chromium silicon tritelluride (space group #148), neutral C(i) defect, supercell size: 30 atoms, reference: pure elements
functional: rev-vdW-DF2
ΔE_f: 2.55 eV

MoNbRuTi (space group #216), neutral Ti(Mo) defect, supercell size: 32 atoms, reference: pure elements
functional: GGA-PBEsol
ΔE_f: -0.74 eV

Mg2O8Sn3 (space group #186), neutral V(O) defect (next to 3 Sn), supercell size: 26 atoms, reference: pure elements
functional: MACE-MPA-0 (machine-learned potential)
ΔE_f: 4.31 eV

AuCu5Sn2 (space group #38), neutral V(Au) defect, supercell size: 32 atoms, reference: pure elements
functional: GGA-PBE
ΔE_f: 0.40 eV

Al2In3N6Sc (space group #156), neutral V(N) defect (next to 1 In and 3 Sc), supercell size: 36 atoms, reference: pure elements
functional: GGA-PBE
ΔE_f: 2.89 eV

lithium chloride (space group #71), neutral V(Cl) defect, in-plane strain: +1.6% biaxial, plane: (110), cell size: 32 atoms, μ_Cl at the Cl-rich limit
functional: TPSS
remark: doubtful: it includes the strain energy of another functional's geometry
ΔE_f: 4.57 eV

RuW (space group #187), neutral W(Ru) defect, supercell of 36 atoms, under ruthenium-rich conditions
functional: RPBE
remark: doubtful: it includes the strain energy of another functional's geometry
ΔE_f: 0.97 eV

AlAs5Ga2In2 (space group #8), neutral V(Ga) defect (site 2 of 2), supercell size: 30 atoms, reference: pure elements
functional: GGA-PBE
remark: doubtful: it includes the strain energy of another functional's geometry
ΔE_f: 2.61 eV

cadmium diphosphide (space group #33), neutral P(i) defect, supercell of 24 atoms, under cadmium-rich conditions
functional: PBEsol+D3(BJ)
ΔE_f: 1.90 eV

CHfNTi (space group #160), neutral V(N) defect (next to 3 Hf and 3 Ti), supercell size: 32 atoms, reference: pure elements
functional: PET-OMat-S (machine-learned potential)
ΔE_f: 3.35 eV

Cd3Zn2O5 (space group R-3m), neutral O vacancy (site 2 of 3), 30-atom cell, from the pure elements
functional: r²SCAN
remark: doubtful: it includes the strain energy of another functional's geometry
ΔE_f: 3.75 eV

half-Heusler CoSbTa, neutral V(Ta) defect, supercell size: 24 atoms, reference: pure elements
functional: GGA-PBE
ΔE_f: -2.86 eV

Hf3InN4 (space group #221), neutral V(Hf) defect, supercell size: 32 atoms, reference: pure elements
functional: GGA-PBE
remark: doubtful
ΔE_f: 1.44 eV

PbSSnTe (space group #160), neutral V(Sn) defect, supercell size: 28 atoms, reference: pure elements
functional: WC
remark: doubtful: it includes the strain energy of another functional's geometry
ΔE_f: 1.90 eV

Se2Sn3Te (space group #71), neutral Se(Te) defect, supercell size: 30 atoms, reference: pure elements
functional: r²SCAN
ΔE_f: -0.37 eV

MgO4Zn3 (space group #160), neutral Zn(Mg) defect, supercell size: 32 atoms, reference: pure elements
functional: GGA-PBE
ΔE_f: 2.40 eV

delafossite CoO2Pt, neutral V(Co) defect, supercell size: 28 atoms, reference: pure elements
functional: GGA-PBE
remark: doubtful: it includes the strain energy of another functional's geometry
ΔE_f: 2.18 eV

GeO4Si (space group #113), neutral V(Si) defect, supercell size: 24 atoms, reference: pure elements
functional: PBEsol+D3(BJ)
remark: doubtful: it includes the strain energy of another functional's geometry
ΔE_f: 14.76 eV

AgInSTe (space group #160), neutral Ag(Te) defect, supercell size: 28 atoms, reference: pure elements
functional: PBE+D3
remark: doubtful: it includes the strain energy of another functional's geometry
ΔE_f: 0.78 eV

Al3As4Ga (space group #215), neutral Ga(i) defect, supercell size: 32 atoms, reference: pure elements
functional: r²SCAN
remark: doubtful: it includes the strain energy of another functional's geometry
ΔE_f: 3.39 eV

ZrTiSi2 (space group Pmc21), neutral Zr-on-Ti antisite, 32-atom cell, from the pure elements
functional: GGA-PBE
remark: doubtful: it includes the strain energy of another functional's geometry
ΔE_f: -0.25 eV

InGa3Al4N8 (space group Pm), neutral Al vacancy (site 1 of 4), 32-atom cell, from the pure elements
functional: PET-OMat-S (machine-learned potential)
ΔE_f: 8.46 eV

Ag2O3 (space group Fdd2), neutral O vacancy (2-fold site), 30-atom cell, Ag-rich
functional: GGA-PBE
remark: doubtful: it includes the strain energy of another functional's geometry
ΔE_f: 0.23 eV

BaHfS3 (space group Pm-3m), neutral S vacancy, 40-atom cell, from the pure elements
functional: rev-vdW-DF2
remark: doubtful: it includes the strain energy of another functional's geometry
ΔE_f: 3.01 eV